Simulation summary

Within DD-PBE0 on HSE06 geometries, the complex formed by a F-on-O substitution and a Zr-on-La substitution in hexagonal La₂O₃ (charge -1, spin 1/2, on the O site with 6 La at a mean 2.73 Å, about C1 symmetry, nucleus: La with 7 O at 2.30 to 2.92 Å, 3.68 Å from the atom with the most spin) (remark: the cell is far too small for this state; the isotropic part lacks core polarization) is found to have an isotropic hyperfine constant a_iso of ¹³⁹La of 4.12 MHz and a b(¹³⁹La) (A∥ = a_iso + 2b) of 7.16 MHz.